| Compound | System | Method | Remark | Result |
|---|---|---|---|---|
| W_Hf substitutional defect near the interface of amorphous HfO2 on 1L WSe2 | 2.7 Å into the amorphous HfO2 from interface 1, at a site bonded to 7 O, Fermi level at the VBM of monolayer WSe2, against bcc W and hcp Hf | HISS | one site in one model; a hybrid's energy for a metal is a doubtful reference; not checked against measurements | defect formation energy E_f for q = +2 4.75 eV; defect formation energy E_f for q = +1 5.16 eV; defect formation energy E_f for q = 0 6.46 eV |
| NH2NH on the Ru(10-15) surface at a trimethylenemethane precoverage of 2.2 nm⁻² | 1.35 nm² cell, tmm: trimethylenemethane | RPBE//rev-vdW-DF2 | the same calculation in rev-vdW-DF2 missed its lab check on clean surfaces; the layer rearranges into a lower form than its reference; the search may have missed a lower arrangement of the layer | formation energy relative to NH3(g) and H2(g) 1.28 eV; E_ads − E_ads(clean surface), positive if weaker 0.34 eV |
| V_O near the a-La2O3/a-HfO2 interface | 5.7 Å inside amorphous La2O3 from interface 1, site with 4 bonds to La, EF set at EV of amorphous La2O3, exchange with O2 molecules | HISS | one site in one model; not converged with the cell's size; not checked against measurements | defect formation energy E_f for q = -1 11.11 eV |
| Al(CH3)2 on the (001) face of Al/Cu-terminated η2-CuAl in the b < c < a setting | - | optB88-vdW//rev-vdW-DF2 | the same calculation in rev-vdW-DF2 missed its lab check | energy of formation from Al(s), CH4(g) and H2(g) 0.32 eV |
| O vacancy near the interface of SiO2 deposited on the polar faces of Al0.25Ga0.75N | 1.4 Å into the amorphous SiO2 from interface 1, the metal face, (0001), of Al0.25Ga0.75N against SiO2, at a site bonded to 1 Ga + 2 Si, Fermi level at the VBM of Al0.25Ga0.75N, against O2 molecules | HSE06 | one site in one model; includes a wider rearrangement of the stack; not checked against measurements | defect formation energy E_f for q = -1 8.63 eV; defect formation energy E_f for q = -2 11.58 eV |
| interstitial C near the interface between nitrided SiO2 and the polar faces of 4H-SiC | 5.9 Å into the 4H-SiC from interface 1, the Si face, (0001), of 4H-SiC against nitrided SiO2, bonded to 1 C + 2 Si at charge +2, bonded to 1 C + 3 Si at charge -2, Fermi level at the VBM of 4H-SiC, against graphite | r2SCAN | one site in one model; not checked against measurements | defect formation energy E_f for q = +2 4.55 eV; defect formation energy E_f for q = +1 5.15 eV; defect formation energy E_f for q = 0 6.38 eV |
| CH3CH2O adsorbed on Ir(111) precovered with hexafluoroacetylacetonate at 1.9 per nm² | 1.61 nm² cell, hfac: hexafluoroacetylacetonate | r²SCAN+rVV10//rev-vdW-DF2 | the same calculation in rev-vdW-DF2 missed its lab check on clean surfaces | formation energy (gas-phase references: CH4, H2O, H2) 1.55 eV |
| MoBr on Si-precovered (17.7 nm⁻²), Si-terminated Mo3Si(110) | cell cross-section 1.35 nm^2 | RPBE//rev-vdW-DF2 | the same calculation in rev-vdW-DF2 missed its lab check on clean surfaces; the surface itself rearranges; an adsorbed state may be short-lived; the search may have missed a lower arrangement of the layer | energy of formation from Mo(s), HBr(g) and H2(g) -1.10 eV; E_ads − E_ads(clean surface), positive if weaker -0.34 eV |
| atomic H adsorbed on Ni-terminated δ-Ni2Si(100) (axes b < a < c) precovered with 7.6 H per nm² | 1.05 nm² cell | optB88-vdW//rev-vdW-DF2 | the same calculation in rev-vdW-DF2 missed its lab check on clean surfaces | formation energy relative to H2(g) -0.11 eV; E_ads − E_ads(clean surface), positive if weaker 0.10 eV |
| OH/Rh(211) (methylcyclopentadienyl precoverage 1.7 nm⁻²) | cell cross-section 1.78 nm^2 | r²SCAN+rVV10//rev-vdW-DF2 | the same calculation in rev-vdW-DF2 missed its lab check on clean surfaces; the layer has a lower arrangement that the search missed; the slab's lower magnetic state isn't used | formation energy relative to H2O(g) and H2(g) -0.74 eV |
| V_O near the a-Y2O3/a-SiO2 interface | 0.2 Å from interface 1 in a-SiO2, coordinated by 2 Si and 1 Y, EF at the a-Y2O3 VBM, chemical potential referenced to O2 molecules | HSE06 | one site in one model; not converged with the cell's size; not checked against measurements | defect formation energy E_f for q = +2 2.69 eV |
| Ni(cyclo[C(CHCH3)CHCHCHCH])(EtCp) adsorbed on Ni/Si-terminated NiSi(111) precovered with 1.3 (EtCp) per nm² | cell cross-section 1.54 nm^2 | optB88-vdW//rev-vdW-DF2 | the same calculation in rev-vdW-DF2 missed its lab check on clean surfaces | energy of formation from Ni(s), CH4(g) and H2(g) 12.32 eV |
| N at the O site near the Al0.25Ga0.75N(0001) interface with Al2O3 on top | 0.7 Å into the amorphous Al2O3 from interface 1, the Ga face, (0001), of Al0.25Ga0.75N against Al2O3, at a site bonded to 2 Al + 1 Ga, Fermi level at the VBM of Al0.25Ga0.75N, against N2 molecules and O2 molecules | HISS | one site in one model; not checked against measurements | defect formation energy E_f for q = +3 1.96 eV; defect formation energy E_f for q = +2 2.58 eV; defect formation energy E_f for q = +1 3.59 eV; defect formation energy E_f for q = 0 5.20 eV; defect formation energy E_f for q = -1 8.19 eV |
| atomic H adsorbed on Si-terminated TaSi2(10-12) precovered with 5.2 Cl per nm² | 1.53 nm² cell | rev-vdW-DF2 | this method missed its lab check on clean surfaces | formation energy relative to H2(g) -0.24 eV; E_ads − E_ads(clean surface), positive if weaker 0.12 eV |
| interstitial H near the Ge(001)/HfO2 interface | 1.2 Å into the Ge from interface 2, the lower (001) face of Ge against HfO2, bonded to 1 O at charge +1, bonded to 1 O at charge -1, Fermi level at the VBM of Ge, against H2 molecules | HSE06 | one site in one model; its depth differs with its charge; not checked against measurements | defect formation energy E_f for q = +1 -0.23 eV |
| interstitial O near the Si(001)/HfO2 interface | 0.6 Å into the Si from interface 1, the upper (001) face of Si against HfO2, bonded to 2 Si at charge 0, bonded to 1 Hf + 1 Si at charge -2, Fermi level at the VBM of Si, against O2 molecules | HSE06 | one site in one model; not converged with the cell's size; not checked against measurements | defect formation energy E_f for q = 0 -4.28 eV |
| an O vacancy near the interface of Hf0.5Zr0.5O2/SiO2 on Si(001) | 3.6 Å into the amorphous Hf0.5Zr0.5O2 from interface 2, the first interface of SiO2 with Hf0.5Zr0.5O2, at a site bonded to 1 Hf + 3 Zr, Fermi level at the VBM of Si, against O2 molecules | r2SCAN | one site in one model; not checked against measurements | defect formation energy E_f for q = 0 5.37 eV |
| Al(N(CH3)2)I adsorbed on Al-terminated D023-ZrAl3(110) | - | RPBE//rev-vdW-DF2 | the same calculation in rev-vdW-DF2 missed its lab check | formation energy w.r.t. Al(s) + CH4(g) + NH3(g) + HI(g) + H2(g) -0.07 eV |
| SiHI2 adsorbed on the silicon-terminated (112) face of tetragonal MoSi2 already covered with 6.5 bromine atoms per square nanometer | cell cross-section 1.24 nm^2 | RPBE//rev-vdW-DF2 | the same calculation in rev-vdW-DF2 missed its lab check on clean surfaces; the surface itself rearranges; the layer rearranges into a higher form than its reference, and a lower one may exist; the layer has a lower arrangement that the search missed | formation energy (gas-phase references: HI, SiH4, H2) 0.16 eV |
| Ni(iPr-amd) adsorbed on Al-terminated Ni2Al3(10-11) | iPr-amd: N,N'-diisopropylacetamidinate | optB88-vdW//rev-vdW-DF2 | the same calculation in rev-vdW-DF2 missed its lab check | ΔE_form (ref. Ni(s), CH4(g), NH3(g), H2(g)) 4.04 eV |
| Ga-site vacancy close to the HfO2/GaN(0001) interface | 3.5 Å inside GaN from interface 1 (GaN Ga face (0001) against HfO2), bonded to 4 N, EF at the top of the GaN valence band, μ_Ga = μ(α-Ga) | r2SCAN | one site in one model; the defect moves or rebonds away from this site; includes a wider rearrangement of the stack; not converged with the cell's size; an unsure charge correction; not checked against measurements | defect formation energy E_f for q = +4 4.03 eV |
| H on IrSi(011) (b < a < c), Si-terminated and precovered with 5.1 Cl adatoms/nm² | cell cross-section 1.57 nm^2 | optB88-vdW//rev-vdW-DF2 | the same calculation in rev-vdW-DF2 missed its lab check on clean surfaces | formation energy relative to H2(g) -0.45 eV; E_ads − E_ads(clean surface), positive if weaker -0.16 eV |
| CC(O)CC(CF3)O adsorbed on Al/Cu-terminated θ-CuAl2(101) | - | r²SCAN+rVV10//rev-vdW-DF2 | the same calculation in rev-vdW-DF2 missed its lab check | E_f (vs. CH4(g), H2O(g), HF(g), H2(g)) 8.65 eV |
| SiH2I* on NbSi2(10-12) (Si-terminated) with 16.3 F per nm² pre-adsorbed | cell cross-section 1.53 nm^2 | optB88-vdW//rev-vdW-DF2 | the same calculation in rev-vdW-DF2 missed its lab check on clean surfaces; the surface itself rearranges; the layer rearranges into a higher form than its reference, and a lower one may exist; an adsorbed state may be short-lived; the layer has a lower arrangement that the search missed; may include a further rebuilding of the surface | formation energy (gas-phase references: SiH4, HI, H2) -0.56 eV |